First-principles data

## a-Ga-Zn-O (cation ratio Ga:Zn = 1:5), Zn atom (neighbours O at 1.87, 2.00 and 2.31 Å; H at 1.54 Å; nearest metal Ga at 2.82 Å; 1.54 Å from the defect) at interstitial H (charge -1; as H on metal; nearest metals Zn at 1.5 Å, Zn at 2.0 Å, Zn at 2.7 Å, Zn at 2.8 Å and Zn at 3.0 Å)
DFT (r2SCAN) results
remark: not checked against measurements; a learned potential made the glass; usually not the lowest form at this charge; without the cell's charged background, about 0.2 eV higher per unit of positive charge; with the core hole its sign may differ
initial-state contribution to the Zn 1s binding energy shift from the average over Zn atoms in the defect-free film: 0.54 eV
Zn 1s BE shift (initial state only, same atom, defective minus pristine): -0.14 eV

## a-In-Zn-O (cation ratio In:Zn = 1:5), Zn atom (bonded to 4 O; 3.15 Å from the defect) at interstitial H (charge -1; as H on metal; nearest metals Zn at 1.6 Å, In at 1.9 Å, Zn at 2.2 Å, Zn at 3.1 Å and In at 3.2 Å)
DFT (r2SCAN) results
remark: not checked against measurements; a learned potential made the glass; usually not the lowest form at this charge; includes a lasting rearrangement of the glass; without the cell's charged background, about 0.2 eV higher per unit of positive charge; with the core hole its sign may differ
initial-state contribution to the Zn 1s binding energy shift from the average over Zn atoms in the defect-free film: 0.22 eV
Zn 1s BE shift (initial state only, same atom, defective minus pristine): 0.26 eV

## amorphous indium gallium zinc oxide with an atomic ratio of In:Ga:Zn = 5:1:6, Zn atom (bonded to 4 O; 3.58 Å from the defect) at an O vacancy (charge +2; the missing O was bonded to 2 In and 2 Zn; nearest metals Zn at 2.1 Å, In at 2.2 Å, In at 2.6 Å, Zn at 2.8 Å and Zn at 3.1 Å)
DFT (r2SCAN) results
remark: not checked against measurements; a learned potential made the glass; without the cell's charged background, about 0.2 eV higher per unit of positive charge; with the core hole its sign may differ
initial-state contribution to the Zn 1s binding energy shift from the average over Zn atoms in the defect-free film: -0.46 eV
Zn 1s BE shift (initial state only, same atom, defective minus pristine): 0.02 eV

## amorphous In-Zn oxide (In:Zn = 1:2), Zn atom (bonded to 5 O; 3.60 Å from the defect) at interstitial H (charge -1; as H on metal; nearest metals Zn at 1.6 Å, In at 2.2 Å, Zn at 2.4 Å, Zn at 3.1 Å and In at 3.3 Å)
DFT (r2SCAN) results
remark: not checked against measurements; a learned potential made the glass; usually not the lowest form at this charge; without the cell's charged background, about 0.2 eV higher per unit of positive charge; with the core hole its sign may differ
initial-state contribution to the Zn 1s binding energy shift from the average over Zn atoms in the defect-free film: -0.16 eV
Zn 1s BE shift (initial state only, same atom, defective minus pristine): -0.09 eV

## amorphous indium gallium zinc oxide with an atomic ratio of In:Ga:Zn = 1:1:2, Zn atom (bonded to 4 O; 2.82 Å from the defect) at interstitial H (charge -1; as H on metal; nearest metals Ga at 1.7 Å, In at 1.9 Å, Zn at 2.8 Å, Zn at 2.9 Å and Zn at 3.2 Å)
DFT (r2SCAN) results
remark: not checked against measurements; a learned potential made the glass; usually not the lowest form at this charge; without the cell's charged background, about 0.2 eV higher per unit of positive charge; with the core hole its sign may differ
initial-state contribution to the Zn 1s binding energy shift from the average over Zn atoms in the defect-free film: -0.15 eV
Zn 1s BE shift (initial state only, same atom, defective minus pristine): -0.16 eV

## a-Ga-Zn-O (cation ratio Ga:Zn = 5:1), Zn atom (bonded to 4 O; 3.65 Å from the defect) at an O vacancy holding one H (charge +1; as H on metal; the missing O was bonded to 3 Ga; nearest metals Ga at 1.8 Å, Ga at 2.3 Å, Ga at 3.1 Å, Zn at 3.1 Å and Ga at 3.5 Å)
DFT (r2SCAN) results
remark: not checked against measurements; a learned potential made the glass; without the cell's charged background, about 0.2 eV higher per unit of positive charge; with the core hole its sign may differ
initial-state contribution to the Zn 1s binding energy shift from the average over Zn atoms in the defect-free film: -0.07 eV
Zn 1s BE shift (initial state only, same atom, defective minus pristine): 0.00 eV

## a-Ga-Zn-O (cation ratio Ga:Zn = 1:2), Zn atom (bonded to 4 O; 3.58 Å from the defect) at an O vacancy holding one H (charge +1; as H on metal; the missing O was bonded to 1 Ga and 2 Zn; nearest metals Ga at 1.8 Å, Zn at 1.9 Å, Zn at 2.4 Å, Zn at 3.3 Å and Zn at 3.4 Å)
DFT (r2SCAN) results
remark: not checked against measurements; a learned potential made the glass; without the cell's charged background, about 0.2 eV higher per unit of positive charge; with the core hole its sign may differ
initial-state contribution to the Zn 1s binding energy shift from the average over Zn atoms in the defect-free film: -0.09 eV
Zn 1s BE shift (initial state only, same atom, defective minus pristine): 0.08 eV

## a-In-Zn-O (cation ratio In:Zn = 1:3), Zn atom (bonded to 4 O; 3.69 Å from the defect) at an O vacancy holding one H (charge +1; as H on metal; the missing O was bonded to 4 Zn; nearest metals Zn at 1.9 Å, Zn at 2.0 Å, Zn at 2.0 Å, Zn at 3.0 Å and Zn at 3.5 Å)
DFT (r2SCAN) results
remark: not checked against measurements; a learned potential made the glass; without the cell's charged background, about 0.2 eV higher per unit of positive charge; with the core hole its sign may differ
initial-state contribution to the Zn 1s binding energy shift from the average over Zn atoms in the defect-free film: 0.30 eV
Zn 1s BE shift (initial state only, same atom, defective minus pristine): 0.28 eV

## a-In-Zn-O (cation ratio In:Zn = 2:1), Zn atom (bonded to 3 O; to 4 O without the defect; 2.40 Å from the defect) at an O vacancy with one H 2.8 Å away (charge -1; as H on metal; the missing O was bonded to 3 In; the metals nearest to the vacant site are In at 1.4 Å, Zn at 2.0 Å, Zn at 2.4 Å, In at 2.5 Å and Zn at 3.2 Å)
DFT (r2SCAN) results
remark: not checked against measurements; a learned potential made the glass; the structure isn't a minimum in HSE06; it may ionize in a larger cell; metals trap two of the electrons, and in HSE06 such forms are almost never as stable as charge +1; without the cell's charged background, about 0.2 eV higher per unit of positive charge; with the core hole its sign may differ
initial-state contribution to the Zn 1s binding energy shift from the average over Zn atoms in the defect-free film: 1.02 eV
Zn 1s BE shift (initial state only, same atom, defective minus pristine): 0.85 eV

## amorphous indium gallium zinc oxide with an atomic ratio of In:Ga:Zn = 1:2:1, Zn atom (with a share of the trapped electrons; neighbours O at 1.91, 2.16 and 2.23 Å; nearest metal Ga at 2.35 Å; 2.37 Å from the defect) at interstitial H (charge -1; as a hydroxyl; nearest metals Ga at 2.2 Å, Zn at 2.4 Å, Zn at 2.5 Å, Ga at 2.5 Å and Zn at 2.6 Å)
DFT (r2SCAN) results
remark: not checked against measurements; a learned potential made the glass; metals trap two of the electrons, and in HSE06 such forms are almost never as stable as charge +1; includes a lasting rearrangement of the glass; without the cell's charged background, about 0.2 eV higher per unit of positive charge; with the core hole its sign may differ
initial-state contribution to the Zn 1s binding energy shift from the average over Zn atoms in the defect-free film: 0.28 eV
Zn 1s BE shift (initial state only, same atom, defective minus pristine): 0.19 eV

## a-In-Zn-O (cation ratio In:Zn = 1:1), Zn atom (bonded to 3 O; to 4 O without the defect; 1.97 Å from the defect) at an O vacancy with one H 2.3 Å away (charge -1; as H on metal; the missing O was bonded to 1 In and 3 Zn; the metals nearest to the vacant site are In at 1.9 Å, Zn at 2.0 Å, Zn at 2.2 Å, Zn at 2.2 Å and In at 3.0 Å)
DFT (r2SCAN) results
remark: not checked against measurements; a learned potential made the glass; it may ionize in a larger cell; metals trap two of the electrons, and in HSE06 such forms are almost never as stable as charge +1; without the cell's charged background, about 0.2 eV higher per unit of positive charge; with the core hole its sign may differ
initial-state contribution to the Zn 1s binding energy shift from the average over Zn atoms in the defect-free film: 0.59 eV
Zn 1s BE shift (initial state only, same atom, defective minus pristine): 0.70 eV

## amorphous Ga-Zn oxide (Ga:Zn = 2:1), Zn atom (bonded to 4 O; 2.79 Å from the defect) at interstitial H (charge -1; as H on metal; nearest metals Zn at 1.6 Å, Zn at 1.7 Å, Zn at 2.8 Å, Ga at 3.0 Å and Zn at 3.1 Å)
DFT (r2SCAN) results
remark: not checked against measurements; a learned potential made the glass; usually not the lowest form at this charge; without the cell's charged background, about 0.2 eV higher per unit of positive charge; with the core hole its sign may differ
initial-state contribution to the Zn 1s binding energy shift from the average over Zn atoms in the defect-free film: 0.03 eV
Zn 1s BE shift (initial state only, same atom, defective minus pristine): 0.08 eV